Simulation summary

Q: What does DFT (r2SCAN) give for the (101) face of Ca1 Fe2 P2 [I4/mmm] (outermost layer P, subsurface Fe)?
A: The work function Φ is 4.74 eV.

Q: What does DFT (r2SCAN) give for the (101) face of Co1 Ho2 In8 [P4/mmm] (outermost layer In, subsurface Ho)?
A: The work function Φ is 3.70 eV.